Simulation summary

trigonal lithium vanadium sulfide (Li2VS2) (P-3m1), element: V
functional: r2SCAN+U (U by linear response)
r2SCAN+U band gap (own U, no V): 4.54 eV